At the scalar-relativistic LDA level, a free pair of neutral nitrogen and phosphorus atoms (lowest-energy electronic solution found, head-on encounter, energy as ECM) (remark: not checked against measurements) shows a minimum interatomic separation R_min in a collision at 1000 eV of 0.3108 Å and a minimum interatomic separation R_min in a collision at 3000 eV of 0.181 Å. At the scalar-relativistic PBE0 level, an isolated pair of neutral P atoms (lowest electronic state found, head-on collision, by centre-of-mass energy) (remark: not checked against measurements) shows a minimum interatomic separation R_min in a collision at 1 eV of 1.484 Å, a minimum interatomic separation R_min in a collision at 3 eV of 1.439 Å, a minimum interatomic separation R_min in a collision at 10 eV of 1.330 Å, a minimum interatomic separation R_min in a collision at 30 eV of 1.157 Å, a minimum interatomic separation R_min in a collision at 100 eV of 0.878 Å and a minimum interatomic separation R_min in a collision at 300 eV of 0.626 Å. According to scalar-relativistic ωB97M-V, a free pair of neutral zirconium and ruthenium atoms (lowest-energy electronic solution found, head-on encounter, energy as ECM) (remark: not checked against measurements) has a minimum interatomic separation R_min in a collision at 1 eV of 1.600 Å, a minimum interatomic separation R_min in a collision at 3 eV of 1.559 Å, a minimum interatomic separation R_min in a collision at 10 eV of 1.463 Å, a minimum interatomic separation R_min in a collision at 30 eV of 1.317 Å, a minimum interatomic separation R_min in a collision at 100 eV of 1.108 Å and a minimum interatomic separation R_min in a collision at 300 eV of 0.902 Å. At the scalar-relativistic ωB97M-V level, an isolated pair of neutral Y and Os atoms (lowest electronic state found, head-on collision, by centre-of-mass energy) (remark: not checked against measurements; lacks spin-orbit coupling, which matters here) shows a minimum interatomic separation R_min in a collision at 1 eV of 1.753 Å, a minimum interatomic separation R_min in a collision at 3 eV of 1.688 Å, a minimum interatomic separation R_min in a collision at 10 eV of 1.557 Å, a minimum interatomic separation R_min in a collision at 30 eV of 1.389 Å and a minimum interatomic separation R_min in a collision at 100 eV of 1.162 Å. At the scalar-relativistic MP2 level, a free pair of neutral sodium and bromine atoms (lowest-energy electronic solution found, head-on encounter, energy as ECM) (remark: not checked against measurements) shows a minimum interatomic separation R_min in a collision at 1 eV of 1.745 Å, a minimum interatomic separation R_min in a collision at 3 eV of 1.661 Å, a minimum interatomic separation R_min in a collision at 10 eV of 1.472 Å, a minimum interatomic separation R_min in a collision at 30 eV of 1.200 Å, a minimum interatomic separation R_min in a collision at 100 eV of 0.901 Å and a minimum interatomic separation R_min in a collision at 300 eV of 0.682 Å. According to scalar-relativistic LDA, a free pair of neutral scandium and mercury atoms (lowest-energy electronic solution found, head-on encounter, energy as ECM) (remark: not checked against measurements) has a minimum interatomic separation R_min in a collision at 1 eV of 2.161 Å, a minimum interatomic separation R_min in a collision at 3 eV of 1.969 Å, a minimum interatomic separation R_min in a collision at 10 eV of 1.696 Å, a minimum interatomic separation R_min in a collision at 30 eV of 1.419 Å, a minimum interatomic separation R_min in a collision at 100 eV of 1.120 Å and a minimum interatomic separation R_min in a collision at 300 eV of 0.873 Å. According to scalar-relativistic LDA, a free pair of neutral cadmium and tantalum atoms (lowest-energy electronic solution found, head-on encounter, energy as ECM) (remark: not checked against measurements; lacks spin-orbit coupling, which matters here) has a minimum interatomic separation R_min in a collision at 1 eV of 2.181 Å, a minimum interatomic separation R_min in a collision at 3 eV of 2.011 Å, a minimum interatomic separation R_min in a collision at 10 eV of 1.756 Å, a minimum interatomic separation R_min in a collision at 30 eV of 1.494 Å and a minimum interatomic separation R_min in a collision at 100 eV of 1.209 Å. According to scalar-relativistic r2SCAN, an isolated pair of neutral He and Bi atoms (lowest electronic state found, head-on collision, by centre-of-mass energy) (remark: not checked against measurements) has a minimum interatomic separation R_min in a collision at 300 eV of 0.500 Å, a minimum interatomic separation R_min in a collision at 1000 eV of 0.3156 Å and a minimum interatomic separation R_min in a collision at 3000 eV of 0.1904 Å.